ωB97X-D3(BJ) predicts that the gas-phase conversion of WCl6 to W(CH3S)Cl5 via protonolysis by CH3SH with release of HCl has a change in entropy from reactants to products at 298 K and 1 bar of 2.0 J/(mol K) and a change in zero-point energy on reaction of -3.1 kJ/mol. DD-r2SCAN predicts that the (Cl_O + C_O) complex in monoclinic ZrO2 (global-minimum configuration found for each charge state) (remark: not checked against measurements) has a relaxation volume in charge state -1 with the Fermi level at the valence band maximum of 25.3 Å3, a relaxation volume (charge state -1, electron reservoir at the CBM) of 25.0 Å3, a dE_f/dε_∥ ((001) biaxial strain, tension positive, charge state -1, E_F = E_VBM) of -153 meV/% and a dE^f/dε under [100] uniaxial tension, charge state -1, E_F = E_V of -244 meV/%. r2SCAN molecular dynamics gives the recoil ejection of MgF from the surface of MgO(100) with each replaced O exchanged for 2 F, 2.8 per nm², starting from the bare surface (kick along the outward normal to the group MgF as a whole with ligands that it shared with its neighbours, which has 3 Mg-F and 1 F-Mg bonds to the surface and whose Mg is outermost, 1.41 nm² cell at 0 K, one trajectory after a recoil of 15.66 eV) a change in MgF height from 0 to 55.77 fs of 3.54 angstrom, a change in MgF height from 0 to 68.11 fs of 4.03 angstrom, a change in MgF height from 0 to 83.94 fs of 4.55 angstrom and a change in MgF height from 0 to 100.04 fs of 5.01 angstrom. HSE06 hybrid DFT predicts that the (Fe_Ga + Be_Ga) complex in wurtzite GaN [P63mc] (charge -1, spin 5/2, about C1 symmetry, nucleus: Ga with 4 N at 1.93 to 1.96 Å, 3.22 Å from the atom with the most spin) (remark: the isotropic part lacks core polarization) has a ⁶⁹Ga A-tensor eigenvalue of least magnitude of 5.69 MHz, a ⁶⁹Ga A-tensor eigenvalue of intermediate magnitude of 6.48 MHz and a ⁶⁹Ga principal hyperfine coupling constant (largest in magnitude) of 8.85 MHz. HSE06 on r2SCAN geometries gives an O atom (bonded to 3 Ga; to 4 Ga without the defect; 3.93 Å from the defect) at interstitial H (charge -1; as a hydroxyl; nearest metals Ga at 2.4 Å, Ga at 2.5 Å, Ga at 2.7 Å, Ga at 3.3 Å and Ga at 3.3 Å) in Ga2O3 in the amorphous phase (remark: such values missed their lab check; a learned potential made the glass; metals trap two of the electrons; includes a lasting rearrangement of the glass) a C_Q(¹⁷O) of 4.04 MHz. r2SCAN+rVV10 on rev-vdW-DF2 geometries predicts that an ordered monolayer of the carboxylic acid C11H5F17O2 (R-COOH → RCOO* + ½ H2, R = 1H,1H,2H,2H-perfluorodecyl) on clean Mo(110) (1-molecule cell, 3.58 molecules/nm²) (remark: this kind of calculation missed its lab check; such changes were mostly too negative; a carboxylate has bent over, and binds through its carbon too) has a work function change upon coating of 0.77 eV. HSE06 ΔSCF on r2SCAN+rVV10 geometries predicts that a C atom (bonded to 2 H, O and C) of intact adsorbed EtOH on AlN(0001) surface with three F atoms per four surface Al atoms (adsorption density 1.00 nm⁻²) (remark: its lab check passed, but had no case like this; the slab has an unscreened polarization field; the slab's own field lowers the top's lines by roughly 0.55 eV against the substrate's; a bond of the surface opens) has a C 1s binding energy (referenced to the vacuum level of the adsorbate-free surface, calibrated to one measured line) of 292.72 eV. RPBE//r2SCAN+rVV10 gives the reaction O-WCl4* + H2O + H2O → O-WCl3(OH)* + HCl + H2O (co-reactant's ligand exchange; following O-H* + WCl5 → O-WCl4* + HCl; the grafted W is bonded to one O and one OH of the surface) on α-cristobalite SiO2(101) with 4.9 single Si-OH groups per nm² (in-plane supercell area 1.63 nm²) (remark: r2SCAN+rVV10 missed its lab check on barriers; a higher saddle may lie on the way; a lower path may exist; the saddle may be that of another motion) an activation barrier from the adsorbed state of 1.29 eV, a relative energy of the transition state (zero = separated reactants) of -0.14 eV, an E_a,rev (from an intermediate) of 0.83 eV and an E_a,overall incl. desorption (largest energy increase from any state to a later one) of 1.31 eV. PBEsol on r2SCAN geometries predicts that Mn_Ti in RuTi [Pm-3m] (Δμ_i ≤ 0 and vacancy E_f ≥ 0 as the only bounds on the rich limits, no limits from other compounds) (remark: not checked against measurements; may not be converged with the cell's size) has a solution energy of Mn under Ru-rich conditions, relative to bulk Mn of 0.25 eV and a solution energy of Mn under Ti-rich conditions, relative to bulk Mn of 1.76 eV. RPBE//r2SCAN+rVV10 predicts that the reaction O-H* + SiH2(NEt2)2 → O-SiH2(NEt2)* + HNEt2 (first ligand exchange) on hydroxylated monoclinic HfO2(001) surface bearing 7.6 bridging OH per nm² (A_cell = 1.06 nm²) (remark: r2SCAN+rVV10 missed its lab check on barriers; crowded by its periodic images) has a forward energy barrier from the beginning of the minimum-energy path of 0.31 eV, a transition state energy E_TS referenced to the non-interacting reactants of 0.95 eV and a reverse barrier (from the adsorbed state) of 0.15 eV. transition-state theory on rev-vdW-DF2//r2SCAN+rVV10 predicts that the reaction Si2Cl6(g) → Si2Cl5* + Cl* (dissociative adsorption) at neighbouring atoms of two dimers in one row (bare Si and bare Si) on otherwise H-terminated Si(001)-(2×1) (in-plane supercell area 2.36 nm²) (remark: r2SCAN+rVV10 missed its lab check on barriers) has a decadic logarithm of the rate per available site in 1/s, from the gas phase over the barrier, at 1 Torr and 400 °C of 3.3, a decadic logarithm of the rate per available site in 1/s, from the gas phase over the barrier, at 1 Torr and 600 °C of 2.6, a decadic logarithm of the rate per available site in 1/s, from the gas phase over the barrier, at 1 Torr and 800 °C of 2.2 and a decadic logarithm of the rate per available site in 1/s, from the gas phase over the barrier, at 1 Torr and 1000 °C of 2.0. DFT (PBEsol) gives the band of the N-H stretch of weakly hydrogen-bonded NH bonded to two Si (one mode per cell) at the reacting site after the step N-HfCl3* + N2H4 → N-HfCl2(NHNH2)* + HCl (earlier: HfCl4 binds at N-H and loses Cl as HCl) on β-Si3N4(0001) surface terminated with 6.0 NH2 and 6.0 NH per nm² (1.5 nm² per periodic cell) (remark: the product may have lower forms) an average length of the bonds undergoing the stretching vibration of 1.031 angstrom. DD-PBE0 + transition-state theory with r2SCAN prefactors gives oxygen vacancy in amorphous In–Si–O (In:Si = 14:1) (averaged over sites) (remark: a learned potential made the glass; not checked against measurements; only 6 of 24 sites gave a value; in r2SCAN it would probably ionise first at most sites; a larger cell would probably lower r2SCAN's barrier at most sites) a log10 rate constant (s⁻¹) at 100 °C for the lowest-barrier vacancy migration step, q = 0 of -7.1, a log10 rate constant (s⁻¹) at 250 °C for the lowest-barrier vacancy migration step, q = 0 of -1.2 and a log10 rate constant (s⁻¹) at 400 °C for the lowest-barrier vacancy migration step, q = 0 of 2.1. r2SCAN+rVV10 predicts that the reaction Si-Si + H2 → Si-H + H-Si of one molecule with one Si-Si bond in amorphous SiO_x (x = 1.75) in a supercell of composition Si40O70 (at one 2.33 Å bond picked for a low transition state and as typical, with the attacked Si bonded to 3 O and 1 Si, and the leaving Si to 2 O and 2 Si at angles of 103°, 113° and 114° to the bond, in the product) (remark: the glass is a bond-switching model) has a distance of the leaving Si from the Si under attack of 3.13 angstrom, a Si···H separation of the attacked centre and the guest molecule's attacking atom of 1.47 angstrom, a distance between the attacking H of the molecule and the transferred H of 2.14 angstrom and a distance between the leaving Si and the transferred H of 1.47 angstrom. r2SCAN meta-GGA gives an O atom (bonded to 2 In, 1 Ga and 1 Zn; 2.94 Å from the defect) at an O vacancy holding two H (charge 0; as two H on metals; the missing O was bonded to 1 In, 1 Ga and 2 Zn; nearest metals In at 2.1 Å, Zn at 2.1 Å, Zn at 2.1 Å, Ga at 2.5 Å and Zn at 3.4 Å) in amorphous In-Ga-Zn oxide (In:Ga:Zn = 1:1:2) (remark: not checked against measurements; a learned potential made the glass; with the core hole its sign may differ) an initial-state ΔBE(O 1s) vs. the O mean in the defect-free film of -0.12 eV and an initial-state ΔBE(O 1s) vs. the same atom without the defect of 0.04 eV. PBE0-D3(BJ)//ωB97X-D3(BJ) predicts that the gas-phase dissociative ionization e⁻ + Zr(GeH3)(NMe2)3 → Zr(NMe2)3⁺ + GeH3 + 2 e⁻ (remark: not checked against measurements) has a thermochemical threshold at 0 K of 8.02 eV. transition-state theory with Eckart tunneling on ωB97M-V//ωB97X-D3(BJ) gives the gas-phase protolysis Al(C2H5)(OH)2 + H2O → Al(OH)3 + C2H6 (remark: this method missed its lab check on rates) a decadic logarithm of the fraction of reactive collisions in the infinite-pressure limit at 100 °C of -4.2, a decadic logarithm of the fraction of reactive collisions in the infinite-pressure limit at 200 °C of -4.2, a decadic logarithm of the fraction of reactive collisions in the infinite-pressure limit at 300 °C of -4.2 and a decadic logarithm of the fraction of reactive collisions in the infinite-pressure limit at 400 °C of -4.1. r2SCAN+rVV10 on rev-vdW-DF2 geometries gives an ordered monolayer of the phosphonic acid C6H2F5O3P (R-PO(OH)2 → RPO3H* + H*, R = pentafluorophenyl, H* on a surface anion) on uncovered (110) surface of SnO2 with the rutile structure (1-molecule cell, 2.33 molecules/nm²) (remark: this kind of calculation missed its lab check; sensitive to the slab's thickness; such changes were mostly too negative; protons moved, so the layer isn't quite the equation's product) a coating-induced work function change Δφ from the vacuum level shift under flat-band conditions of -0.06 eV. DD-PBE0 on HSE06 geometries gives the (Y_Hf + Ti_Hf) complex in hafnon (HfSiO4) (charge 0, spin 1/2, about C1 symmetry, nucleus: Y with 8 O at 2.20 to 2.43 Å, part of the defect, 2.33 Å from the atom with the most spin) (remark: the isotropic part lacks core polarization) a ⁸⁹Y Fermi contact coupling a_iso of 1.26 MHz and an anisotropic ⁸⁹Y hyperfine parameter b (A∥ = a + 2b) of -0.49 MHz. r2SCAN+rVV10 gives an O atom (bonded to C, and to Cu of the surface) of intact adsorbed HCOOH on clean Cu(100) (adsorption density 0.99 nm⁻²) an O-C bond distance of 1.22 angstrom, an O–Cu(surf) bond length of 2.08 angstrom and a height relative to the topmost heavy atom of the surface before adsorption of 2.2 angstrom. RPBE gives O diffusion along the Σ5 (210)[001] symmetric tilt grain boundary in bcc Nb (remark: the same calculation in r2SCAN missed its lab check) an excess energy of O on a substitutional site over the most favorable O configuration there of 1.25 eV and an energy penalty for interstitial occupancy by O relative to its most stable state there of 0.00 eV. HSE06-D3(BJ)//r2SCAN+rVV10 gives the reaction SbCl3(g) → SbCl2* + Cl* (dissociative adsorption) at the two atoms of one dimer (bare Ge and bare Ge) on otherwise H-terminated Ge(001)-(2×1) (in-plane supercell area 2.56 nm²) (remark: not checked against measurements) an adsorption energy before reaction (negative if bound) of -0.85 eV and an overall reaction energy, from the separated reactants to the product of -2.48 eV. RPBE predicts that H diffusion along the coincidence interface of Cu(111) with β-Si3N4(0001) (matched at 9:1 surface cells, rotated by 0°, Si3N4 strained by -0.3% and -0.3%) (remark: the same calculation in r2SCAN missed its lab check; an idealized interface) has a hydrogen interstitial migration energy in the [-101] direction of 0.67 eV and a hydrogen interstitial migration energy in the [1-21] direction of 0.67 eV. r2SCAN meta-GGA gives an O atom (bonded to 3 Ga; 3.54 Å from the defect) at interstitial H (charge -1; as a hydroxyl; nearest metals Zn at 2.3 Å, Ga at 2.4 Å, Ga at 2.5 Å, Zn at 2.6 Å and Ga at 3.3 Å) in amorphous Ga-Zn-O with Ga:Zn = 2:1 (remark: not checked against measurements; a learned potential made the glass; it may ionize in a larger cell; metals trap two of the electrons; without the cell's charged background, about 0.2 eV higher per unit of positive charge; with the core hole its sign may differ) an initial-state ΔBE(O 1s) vs. the O mean in the defect-free film of 0.13 eV and an initial-state ΔBE(O 1s) vs. the same atom without the defect of 0.14 eV. r2SCAN-D4//ωB97X-D3(BJ) predicts that the gas-phase dissociation Sc(OH)(OEt)2 → Sc(OEt)2 + OH (remark: not checked against measurements) has a bond dissociation energy D_0 of 5.26 eV. harmonic transition-state theory on r2SCAN+rVV10//rev-vdW-DF2 gives the reaction SiH3CH3* → SiH2CH3* + H* on Ru/Si-terminated CsCl-type RuSi(110) precovered with 8.2 CH3 per nm² (0.97 nm² cell) (remark: the same calculation in rev-vdW-DF2 missed its lab check on clean surfaces' barriers; the surface itself rearranges; the layer rearranges into a higher form than its reference, and a lower one may exist) a log10 k_f(200 °C) in s⁻¹ of 10.0, a log10 k_f(300 °C) in s⁻¹ of 10.6, a log10 k_f(400 °C) in s⁻¹ of 11.0, a log10 of the site-normalized backward rate constant in s⁻¹ at unit coverages, 300 °C of 6.3 and a log₁₀ of the reaction probability per gas-surface collision at 300 °C, without blocking by the layer of -4.6. DD-PBE0 on HSE06 geometries gives Se_C in 4H-SiC (4H polytype, charge +1, spin 1/2, on the hexagonal site of C, about Cs symmetry, nucleus: Si with 4 C at 1.87 to 1.90 Å, 3.14 Å from the atom with the most spin, mean of 2 alike) (remark: rough, as it's sensitive to the k-mesh; the isotropic part lacks core polarization) a ²⁹Si a_iso of -20.5 MHz and an anisotropic HF interaction constant b for ²⁹Si (defined by A∥ = a + 2b) of -1.31 MHz. rev-vdW-DF2 gives the reaction Ni(tmeda)(C2H4)Cl* → Ni(tmeda)Cl* + C2H4* on Al-terminated Ni2Al3(10-11) (tmeda: tetramethylethylenediamine) (remark: this method missed its lab check; the saddle has no imaginary mode on a rigid slab) an E_a from the adsorbed reactant of 0.01 eV. HSE06 hybrid DFT gives W on Al's site in alpha-Al2O3 [R-3c] (net spin 1 μB at charge +2 and 2 μB at charge +1) (remark: a lower state was found) a mass-weighted lattice relaxation ΔQ between the +2 and +1 charge states of 1.11 amu^½ Å and a largest atom displacement on changing charge state, +2/+1 of 0.12 angstrom. HISS gives Ge dangling bond with three Ge back-bonds in the presence of added OH, near the HfO2/Ge(001) interface (distance from interface 2 0.6 Å, within Ge, underside (001) face adjoining HfO2) (remark: one site in one model; shallow levels aren't counted; a lower structure may be missing; the passivant also bonds to other atoms; a nearby site is lower; a lower state of another sort isn't counted; its depth differs with its charge) a thermodynamically stable charge state across the entire band gap of Ge of 0.00 e. LAK with a full core hole on r2SCAN geometries gives a hydroxyl's O at interstitial H (charge +1) in amorphous In-Ga-O with In:Ga = 1:5 (remark: such values missed their lab check; a learned potential made the glass; some sites include a lasting rearrangement of the glass) a displacement of the oxygen K-edge absorption threshold energy from the same atom's defect-free value, maximum over 32 sites of 2.76 eV, a 1σ dispersion of the change in onset position of the oxygen K absorption edge over 32 sites of 0.49 eV, a ΔE_onset(O K-edge), defect minus pristine at the same atom, mean of 14 sites bonded to 2 Ga of 1.85 eV, an avg. O K-edge XAS ΔE_onset (5 sites bonded to 2 In + 1 Ga, ref. same atom without defect) of 2.10 eV, an avg. O K-edge XAS ΔE_onset (9 sites bonded to 1 In + 1 Ga, ref. same atom without defect) of 1.50 eV and an avg. O K-edge XAS ΔE_onset (4 sites bonded to 1 In + 2 Ga, ref. same atom without defect) of 1.87 eV. r2SCAN meta-GGA gives Ti_C at the 30° Shockley partial in C [Fd-3m] (Burgers vector 1/6⟨112⟩, line along ⟨110⟩, glide plane (111), core structure: glide set, with its core atoms paired along the line, one defect per 10.1 Å of line) (remark: not checked against measurements) an ε(0/-1) − E_VBM,bulk at the core of 3.22 eV, an ε(-1/-2) − E_VBM,bulk at the core of 3.77 eV and a bulk defect level (0/-1) above E_v of 3.73 eV.